removal of one iodine atom from an isolated AsOI2 molecule to leave AsOI / B2GP-PLYP-D3(BJ)//ωB97X-D3(BJ) (remark: not checked against measurements) / 0 K bond dissociation energy: 0.32 eV
(101) surface of α-cristobalite SiO2 with 4.9 Q³ silanols/nm², band of the bend of OH bonded to Si (mixed with the motion of the slab's own bonds; the 2nd highest in wavenumber of 3 such; one mode per cell) at the reacting site before the step Hf-O-H* + ZrCl4 → Hf-O-ZrCl3* + HCl (earlier: HfCl4 binds at O-H and loses Cl as HCl, then H2O replaces the grafted group's Cl with OH, releasing HCl (three times)), 1.6 nm² surface cell / r2SCAN+rVV10 (remark: not checked against measurements) / per-cell infrared absorption intensity for light polarized normal to the surface: 5.6 km/mol
CH2CO* dissociation to CH2C* + O* at the (211) surface of rhodium / optB88-vdW//rev-vdW-DF2 (remark: not checked against measurements) / energy change of the surface reaction, each species adsorbed on its own: -0.22 eV
gaseous Sn(acac)⁻, triplet, anion of: (acetylacetonato)tin / ωB97X-D3(BJ) (remark: a ground state's spin is unsure) / Sn–O interatomic distance (central atom to ligand): 2.086 angstrom / O–Sn–O valence angle: 89 deg
antiparallel bilayer of WS2 on MoS2 in AbA AcA stacking, stacking sequence read from the bottom up, capital letters denote anions, lattice-matched by strain / rev-vdW-DF2 (remark: not checked against measurements; sensitive to the choice of valence shells) / relative stacking energy (AbA BaB set to zero): 68.48 meV per unit cell / interlayer spacing d (between the facing atomic planes): 3.606 angstrom
a-InGaZnO (In:Ga:Zn = 5:1:6), O atom (neighbours Zn at 1.98 Å (which has 4 O), Zn at 1.98 Å (4 O), Zn at 2.04 Å (4 O), In at 2.09 Å (5 O); 3.14 Å from the defect) at an O vacancy holding one H (charge +1; as H on metal; the missing O was bonded to 1 In, 1 Ga and 1 Zn; nearest metals Zn at 1.8 Å, Ga at 2.0 Å, In at 2.7 Å, Zn at 3.3 Å and Zn at 3.4 Å) / HSE06 ΔSCF on r2SCAN geometries (remark: not checked against measurements; a learned potential made the glass; without the cell's charged background, about 0.2 eV higher per unit of positive charge) / ΔEB(O 1s) with respect to the pristine-film O average: 0.03 eV
clean W(110), HfCl4 adsorbed on a full inhibitor layer of 1-hexene (bound by BuCHCH2 → C6H11* + ½ H2; 3.4 per nm²), less one molecule per cell,, surface cell area 1.48 nm² / r2SCAN+rVV10 (remark: not checked against measurements; it binds more strongly between the inhibitors) / adsorption energy of the intact molecule, negative when bound: -0.65 eV
gas-phase reaction [Sr(NH2)2]2 → 2 Sr(NH2)2 / CCSD(T)//PBE0-D3(BJ) (remark: not checked against measurements) / dissociation enthalpy at 298 K: 303.8 kJ/mol
Al(dmap)Cl2 adsorbed on Al/Ni-terminated NiAl(110), dmap: 1-dimethylamino-2-propoxide / r2SCAN+rVV10//rev-vdW-DF2 (remark: the same calculation in rev-vdW-DF2 missed its lab check; an adsorbate has partly split) / E_ads (negative if bound): -1.87 eV / formation energy (against Al(s), CH4(g), H2O(g), NH3(g), HCl(g) and H2(g)): -1.03 eV
clean RuAl(110) slab, surface Al atom (bonded to 6 Ru and 3 Al, and to Sn of the adsorbate; 0.1 Å below the adsorbate-free surface's top heavy atom; one of 2 alike) beside intact adsorbed Sn(NMe2)4, 1.00 nm⁻² coverage / r2SCAN on r2SCAN+rVV10 geometries (remark: partly dissociated, with a bond stretched by over 18%; at best metastable, as a reacted form is lower) / Bader atomic charge q(Al) in the electronic ground state: 1.78 e / Al Bader charge (core-hole state, incl. hole charge): 0.29 e
bixbyite In2O3, fluorine–germanium complex (F_{i}–Ge_{In}), ground-state structure at each charge state q / r²SCAN (remark: not checked against measurements) / relaxation volume in charge state 0: -4.6 Å^3 / minimum dE_f/dε over defect orientations for biaxial tensile strain in the (001) plane, charge state 0: 34 meV/% / max. slope of formation energy vs. (001) biaxial tensile strain across orientational variants of the defect, charge 0: 65 meV/% / strain sensitivity of the defect formation energy under [110] uniaxial tensile stress, signed minimum over orientations (q = 0): -32 meV/% / rate of change of the formation energy with uniaxial-stress tensile strain along [110], q = 0, highest value over orientations: 59 meV/%
amorphous HfO2 surface with an OH density of 6.7 nm⁻², reaction Hf(OtBu)4 → Hf(OtBu)3* + OtBu* (Hf(OtBu)4 = tetrakis(tert-butoxo)hafnium), surface cell area 2.39 nm² / r2SCAN+rVV10 (remark: this method missed its lab check on barriers; a higher saddle may lie on the way; an approximate top, which may be no true saddle; one patch of a glass that a learned potential made) / Ea from the adsorbed state: 0.94 eV / TS energy relative to separated reactants: -1.57 eV
the Ca adatom on Ca-terminated C15 Al2Ca(100), ideal cut, lowest-energy termination / GGA-PBEsol (remark: not checked against measurements; this ideal face wouldn't be stable in equilibrium) / E_f,eff (300 °C, stoichiometric bulk reference): 0.60 eV
two-atom system of uncharged H and Co in free space, lowest state identified, atoms colliding head-on, vs. initial relative kinetic energy / scalar-relativistic r2SCAN (remark: not checked against measurements) / closest-approach distance at 300 eV: 0.2818 angstrom / closest-approach distance at 1000 eV: 0.1547 angstrom / closest-approach distance at 3000 eV: 0.0766 angstrom
conversion of surface-bound SiH2N(C(CH3)(NCH(CH3)2))(CH(CH3)2) to surface-bound SiHN(C(CH3)(NCH(CH3)2))(CH(CH3)2) plus one hydrogen adatom on the cobalt/silicon-terminated (100) face of CoSi / rev-vdW-DF2 (remark: this method missed its lab check) / activation energy from the adsorbed reactant: 0.25 eV
Si(100)-(2×1), with one F on each dimer atom, etch step (*Si)2(*SiF)SiF + HF(g) → (*Si)2SiF2 + *SiHF (HF breaking the Si-Si dimer bond; doped with P; P in place of a subsurface Si, two bonds from the site), 1.18 nm² cell / transition-state theory on r2SCAN+rVV10 (remark: this method missed its lab check on barriers; a state is metallic, and so sensitive to the k-mesh; for very heavy doping, and the dopant's effect is uncertain by about 0.1 eV) / log10 of the rate of passage through the TS in s⁻¹ per free site from the gas-phase reactant at 1 Torr and 25 °C: -15.4 / log10 of the rate of passage through the TS in s⁻¹ per free site from the gas-phase reactant at 1 Torr and 250 °C: -7.4 / log10 of the rate of passage through the TS in s⁻¹ per free site from the gas-phase reactant at 1 Torr and 600 °C: -3.0 / log10 of the rate constant in s⁻¹ for reaction from the adsorbed state at 25 °C: -12.6 / log10 of the rate constant in s⁻¹ for reaction from the adsorbed state at 250 °C: -1.8 / log10 of the rate constant in s⁻¹ for reaction from the adsorbed state at 600 °C: 3.8
surface reaction RuO4_ads → RuO3_ads + O_ads on Ru(0001) with 7.9 × 10¹⁴ cm⁻² of preadsorbed NH, supercell area of 1.02 nm² / harmonic transition-state theory on r2SCAN+rVV10//rev-vdW-DF2 (remark: the same calculation in rev-vdW-DF2 missed its lab check on clean surfaces' barriers; the layer rearranges into a higher form than its reference, and a lower one may exist; an adsorbed state may be short-lived; may be too fast, as any rise to the separated fragments isn't counted) / log10(kf/s⁻¹) at 200 °C: 12.0 / log10(kf/s⁻¹) at 300 °C: 12.2 / log10(kf/s⁻¹) at 400 °C: 12.4
gaseous RhF2Cl, name: chlorodifluororhodium / ωB97X-D3(BJ) / Rh–F interatomic distance (central atom to ligand): 1.815 angstrom / distance between Rh and Cl: 2.182 angstrom / bond angle ∠(Cl–Rh–F): 99 deg / F–Rh–F valence angle: 162 deg
amorphous In-Zn oxide (In:Zn = 1:5), Zn atom (bonded to 3 O and 1 H; to 4 O without the defect; 1.76 Å from the defect) at an O vacancy holding one H (charge -1; as H on metal; the missing O was bonded to 4 Zn; nearest metals Zn at 1.8 Å, Zn at 1.9 Å, Zn at 2.4 Å, Zn at 2.6 Å and Zn at 3.2 Å) / HSE06 on r2SCAN geometries (remark: such values missed their lab check; a learned potential made the glass; it may ionize in a larger cell; metals trap two of the electrons, and in HSE06 such forms are almost never as stable as charge +1) / ⁶⁷Zn quadrupole coupling C_Q (eQV_zz/h): -14.2 MHz
dipolar dissociation (DD) channel e⁻ + TaH3 → H⁻ + [TaH2]⁺ + e⁻ (gas phase) / CCSD(T)//ωB97X-D3(BJ) (remark: not checked against measurements) / Eth (thermochemical, 0 K): 9.83 eV
the reaction CHCHCH* → C2H2* + CH* on Si-terminated PtSi(011) (axes b < a < c) / harmonic transition-state theory on r2SCAN+rVV10//rev-vdW-DF2 (remark: the same calculation in rev-vdW-DF2 missed its lab check on barriers; the surface itself rearranges) / log10(kf/s⁻¹) at 200 °C: -13.9 / log10(kf/s⁻¹) at 300 °C: -9.2 / log10(kf/s⁻¹) at 400 °C: -5.8 / log₁₀(k_−1/s⁻¹), reverse step, per site with θ = 1 for each reacting adsorbate, T = 300 °C: 1.6
amorphous ternary oxide containing indium and gallium in a mole ratio of 2 to 1, O atom (neighbours In at 2.06 Å (which has 3 O), In at 2.14 Å (6 O), In at 2.18 Å (6 O); 3.71 Å from the defect) at an O vacancy (charge +1; the missing O was bonded to 4 In; nearest metals In at 2.1 Å, In at 2.2 Å, In at 2.3 Å, In at 2.7 Å and Ga at 3.6 Å) / HSE06 on r2SCAN geometries (remark: a learned potential made the glass; this form is never the stable one in HSE06) / s contribution to the local spin moment in the PAW sphere: 0.003 electrons / on-site p spin magnetisation within the PAW radius: 0.053 electrons
Ga3≡N• dangling bond near the SiO2/GaN(1-100) interface, 0.8 Å into the GaN from interface 1, total charge 0, reaction: N• + H2 → N-H + H / LC-ωPBE + transition-state theory with a kT/h prefactor (remark: one path at one site in one model; the products have a lower arrangement; not checked against measurements) / log10 of the ZPE-corrected reverse rate constant in s⁻¹ at 125 °C: 4.9 / log10 of the ZPE-corrected reverse rate constant in s⁻¹ at 400 °C: 8.4
4H-SiC (P63mc) with Sn on 2.78% of the C sites (1.3×10²¹ cm⁻³), periodic array of neutral dopants, site beside 4 Si (hexagonal), at the undoped r2SCAN lattice, site symmetry 3m, no spin-orbit coupling / HSE06 on r2SCAN geometries (remark: not checked against measurements; another form is close in energy, and other methods may prefer it) / shift of the conduction band minimum on doping, referenced to the host atomic cores: -0.071 eV / unfolded spectral weight of the conduction band minimum: 93 % / Sn contribution to the conduction band minimum: 5.2 %
gas-phase protolysis Rh(Me-amd)(CO)2 + HCl → RhCl(CO)2 + HMe-amd, HMe-amd: N,N'-dimethylacetamidine, Me-amd: N,N'-dimethylacetamidinate / PBE0-D3(BJ)//ωB97X-D3(BJ) (remark: the same calculation in ωB97M-V missed its lab check on transition metals' reaction enthalpies) / enthalpy change from reactants to products at 298 K: 44.2 kJ/mol
β-Si3N4 (space group P63/m), Mg on Si's site next to a vacancy of N, charge -1, Cs symmetry, local vibrational mode: the 2nd highest of 2, mostly of atoms other than the defect's Mg / r²SCAN (remark: may lie within the host's longitudinal optical band) / proportion of the vibrational mode's kinetic energy carried by an N neighbour 1.94 Å away from the Mg of the defect (greater share of 2 such neighbours): 0.41 / KE(N)/KE(mode) for N at 1.94 Å from defect Mg (lower ratio of 2 such atoms): 0.29 / fraction of the mode's kinetic energy on one N atom 1.96 Å from the defect Mg atom: 0.02
gas-phase reaction Al(CH3CH(CH2)CH3)2(EtCp) → Al(CH3CH(CH2)CH3)(EtCp)(CH3) + CH3CHCH2 / rev-vdW-DF2//PBE0-D3(BJ) (remark: the same calculation in ωB97M-V missed its lab check on main-group barriers; a bond opens before this saddle, over an unknown barrier) / ΔH‡(298 K), single step: 154.1 kJ/mol
Dy2O3 (space group Ia-3), Sn on Dy's site, on the 8a site with 6 O neighbours at a mean 2.28 Å / r2SCAN with HSE06 band edges (remark: such peaks were too low in GaN; this method missed its lab check on levels) / luminescence band maximum for radiative capture of a hole by the defect with charge -1: 2.36 eV
two-atom system of uncharged Rb and Tl in free space, lowest state identified, atoms colliding head-on, vs. initial relative kinetic energy / scalar-relativistic PBE0 (remark: not checked against measurements) / closest-approach distance at 300 eV: 0.975 angstrom / closest-approach distance at 1000 eV: 0.724 angstrom / closest-approach distance at 3000 eV: 0.525 angstrom
an O vacancy in amorphous In-Zn oxide (In:Zn = 5:1), 174-atom sample no. 6 / DD-PBE0 + transition-state theory with r2SCAN prefactors (remark: a learned potential made the glass; not checked against measurements) / log10 of the defect diffusion coefficient in cm²/s for charge state +2 at 100 °C: -18.4 / log10 of the defect diffusion coefficient in cm²/s for charge state +2 at 200 °C: -14.7 / log10 of the defect diffusion coefficient in cm²/s for charge state +2 at 300 °C: -12.3 / log10 of the defect diffusion coefficient in cm²/s for charge state +2 at 400 °C: -10.6
an isolated pair of neutral Si and Y atoms, lowest electronic state found, head-on collision, by centre-of-mass energy / scalar-relativistic ωB97M-V (remark: not checked against measurements) / closest-approach distance at 1 eV: 1.890 angstrom / closest-approach distance at 3 eV: 1.775 angstrom / closest-approach distance at 10 eV: 1.558 angstrom / closest-approach distance at 30 eV: 1.314 angstrom / closest-approach distance at 100 eV: 1.031 angstrom / closest-approach distance at 300 eV: 0.753 angstrom
sublimation 1/2 Al2(OSiMe3)2Cl4(s) → AlC3Cl2H9OSi(g), P21/c phase, molecular solid, 2 formula units in each primitive cell / rev-vdW-DF2 (remark: this method missed its lab check on differences between like compounds; this functional's sublimation energies depend on the pseudopotentials) / electronic energy change on sublimation (no vibrational terms): 196.5 kJ/mol / enthalpy change on sublimation at 298 K: 190.4 kJ/mol